Calculated properties

crystal, symmetry, system, theory, remark, formation energy [eV]
Sc₂In₂AlN₅, R3m, "neutral H interstitial, 40-atom host supercell, chemical potentials taken from the elemental phases", r2SCAN, -, 2.29
fluorite-type Al2Cu, Fm-3m, "neutral Cu vacancy, 48-atom cell, Cu-rich", PBE, -, 1.51
Mg2Zn2S3Se, P3m1, "neutral Se vacancy, 32-atom cell, from the pure elements", optB88-vdW, doubtful: it includes the strain energy of another functional's geometry, 3.28
WMoSe₂Te₂, P-6m2, "neutral missing W atom, 24-atom host supercell, chemical potentials taken from the elemental phases", PBE, doubtful: it includes the strain energy of another functional's geometry, 4.30
body-centered cubic Mo, -, "neutral Mo self-interstitial, 32-atom host supercell, chemical potentials taken from the elemental phases", EAM (force field), doubtful, 7.76
GaAl3As4, P1, "neutral Al vacancy (site 3 of 3), 32-atom cell, from the pure elements", PBEsol, -, 3.91
In₆AlP₇, I-4m2, "neutral missing In atom (site 2 of 3), 28-atom host supercell, chemical potentials taken from the elemental phases", LDA, -, 4.31
Si₈CGe₇, P1, "neutral missing Si atom (site 3 of 4), 32-atom host supercell, chemical potentials taken from the elemental phases", optB88-vdW, doubtful: it includes the strain energy of another functional's geometry, 2.16
HfSSe, Pm, "neutral Hf self-interstitial, 24-atom host supercell, chemical potentials taken from the elemental phases", PET-OMat-S+D3(BJ) (machine-learned potential), -, -1.49
Al₈C₃N₄, R-3m, "neutral Al on the C site (6-fold site), 45-atom host supercell, chemical potentials taken from the elemental phases", PBEsol, -, 5.32
W₃Ge₂Si₄, Fmm2, "neutral missing W atom (next to 2 Ge and 8 Si), 27-atom host supercell, chemical potentials taken from the elemental phases", PBEsol, -, 2.99
Si₂GeSn, P3m1, "neutral Si on the Sn site, 36-atom host supercell, chemical potentials taken from the elemental phases", PBEsol, -, -0.34
Sn4S7Se, R3m, "neutral F interstitial, 24-atom cell, from the pure elements", PBE+D3, doubtful: it includes the strain energy of another functional's geometry, -1.31
CdMnTe2, Cm, "neutral Te vacancy (next to 3 Cd and 1 Mn), 32-atom cell, from the pure elements", PBEsol, -, 2.39
Ta₃CN₂, R32, "neutral missing C atom, 24-atom host supercell, chemical potentials taken from the elemental phases", revTPSS, doubtful: it includes the strain energy of another functional's geometry, 2.31
NbW₃S₇Se, Pm, "neutral missing S atom (site 1 of 7), 24-atom host supercell, chemical potentials taken from the elemental phases", optB88-vdW, doubtful: it includes the strain energy of another functional's geometry, 3.17
SnGe3Se4, Pm, "neutral Se vacancy (site 4 of 4), 32-atom cell, from the pure elements", PET-OMat-S (machine-learned potential), doubtful: it includes the strain energy of another functional's geometry, 2.08
C49 HfSi₂, Cmcm, "neutral missing Si atom (next to 4 Hf and 4 Si), 30-atom supercell, Hf-rich conditions", LAK, doubtful: it includes the strain energy of another functional's geometry, 0.65
AlCu, C2/m, "neutral Al on the Cu site, 36-atom supercell, Al-rich conditions", PBE+D3(BJ), doubtful: it includes the strain energy of another functional's geometry, -0.44
monoclinic Ag₂CO₃, -, "neutral missing Ag atom, 36-atom host supercell, chemical potentials taken from the elemental phases", PBEsol, -, -0.03
ScInAlGaO₆, R3, "neutral Al on the Ga site, 40-atom host supercell, chemical potentials taken from the elemental phases", RPBE, doubtful: it includes the strain energy of another functional's geometry, -2.87
rock salt NbC, Fm-3m, "neutral missing Nb atom, 54-atom supercell, Nb-rich conditions", LDA, doubtful: it includes the strain energy of another functional's geometry, 4.75
8H-ZnS, P63mc, "neutral S vacancy (site 3 of 4), 48-atom cell, Zn-rich", MACE-MPA-0 (machine-learned potential), -, 2.08
Pt₂SSe₂Te, Pm, "neutral missing Pt atom (next to 2 S, 3 Se and 1 Te), 24-atom host supercell, chemical potentials taken from the elemental phases", PET-OMat-S (machine-learned potential), doubtful: it includes the strain energy of another functional's geometry, 1.75